Calculated properties

Within DFT (r2SCAN), a random alloy of Zr5Ge2.25Sb0.75 (P63/mcm) is found to have a formation energy of -0.84 eV/atom.